crystal	case	functional	remark	result
amorphous InGaZnO_x (In/Ga/Zn molar ratio 3/1/1)	In atom (bonded to 5 O and 1 H; to 6 O without the defect; 1.94 Å from the defect) at interstitial H (charge -1; as H on metal; nearest metals Zn at 1.7 Å, In at 1.9 Å, In at 3.0 Å, In at 3.3 Å and Ga at 3.4 Å)	LAK on r2SCAN geometries	such values missed their lab check, which had only other elements; a learned potential made the glass; usually not the lowest form at this charge; the sign means little, as η is near 1	quadrupole coupling C_Q of ¹¹⁵In 191 MHz
cubic SrTiO₃	interstitial B atom	DD-RSH-CAM	-	distance from the B atom to its nearest neighbour, O (charge +3) 1.35 Å